Calculated properties

Formula	System	Functional	Remark	Height along the surface normal, measured from the adsorbate-free slab's topmost heavy atom [Å]
pristine (001) facet of C54-type TiSi₂	Ga atom (in C2H6Ga; bonded to 2 C, and to 2 Si and 2 Ti of the surface) of reacted GaMe3 (split into C2H6Ga (on Si and Ti) and CH3 (on Si and Ti)), surface coverage 0.64 nm⁻²	r2SCAN+rVV10	the thin slab distorts; the surface is metastable, as it has a lower form; other products may be lower	1.6
bare α-Al2O3(0001)	C atom (bonded to N and 2 C; C-N 1.35 Å, C-C 1.40 to 1.41 Å) of intact adsorbed benzotriazole, coverage 0.73 per nm²	r2SCAN+rVV10	-	3.5
hydroxylated monoclinic HfO₂(1̄11) surface (2.3 terminal OH/nm², 2.3 bridging OH/nm²)	Hf atom (in C9H17HfN2O3; bonded to 2 N and 5 C, and to 2 O of the surface) of the adsorbed product of the step O-Hf(C5H5)(NMe2)2* + O3 → O-Hf(C5H5)(NMe2)(NMeCH2-OOOH)* (earlier: HfCp(NMe2)3 binds at O-H and loses NMe2 as HNMe2), surface coverage 0.76 nm⁻²	r2SCAN+rVV10	the product may have lower forms	1.0
uncovered (110) face of molybdenum	C atom (bonded to O and W, and to 3 Mo of the surface; C-O 1.26 Å, C-W 2.23 Å, C-surface Mo 2.08 to 2.60 Å) of intact adsorbed W(CO)6, surface coverage 0.89 nm⁻²	r2SCAN+rVV10	partly dissociated, with a bond stretched by over 18%	1.7
amorphous SiO₂ after drying, with 1.4 free OH/nm² and exposed, strained Si centers	F atom (in C4F6; bonded to C; F-C 1.36 Å; one of 4 alike) of reacted hexafluorobutadiene (inserted into a surface Si-O bond), surface coverage 0.69 nm⁻²	r2SCAN+rVV10	one small patch, and a learned potential made the glass; the surface is metastable, as it has a lower form; other products may be lower	0.0
NiSi(010) (clean surface, Pnma indexing, b = shortest axis)	F atom (in F5W; bonded to W; F-W 1.91 Å; one of 3 alike) of reacted WF6 (split into F5W (on Si) and F (on Si)), surface coverage 0.89 nm⁻²	r2SCAN+rVV10	the thin slab distorts; the surface is metastable, as it has a lower form; other products may be lower	1.7